First-principles data

[MACE-MPA-0 (machine-learned potential)] AlZn₂Cu₅ (space group I4/mmm, tetragonal): stiffness matrix element C44 = 78.91 GPa, Poisson's ratio (Voigt–Reuss–Hill average) = 0.348, vL (polycrystal) = 4.692 km s⁻¹, transverse acoustic velocity vT in polycrystalline form = 2.264 km s⁻¹, θD from elastic constants = 324.4 K